Simulation summary

ordered Ga0.25Al0.75Sb0.5As0.5 (Pm) by WC (remark: doubtful: it includes the strain energy of another functional's geometry) -> energy of mixing from GaAl3Sb4 and GaAl3As4 in the Pm structure 20.12 meV/atom